r²SCAN run on YbZnPb, (10-10)-oriented film, about 8 Å thick, with Cd for the outermost Zn (remark: doubtful) finished: electronic density of states near the Fermi level (within about 0.2 eV) = 0.554 states/eV per atom
PET-MAD-S 1.6 (machine-learned potential) run on tetragonal La2AgAl7 (P4mm, No. 99), Pb_Al (site 4 of 5), 1 in 28 finished: substitutional energy = 0.76 eV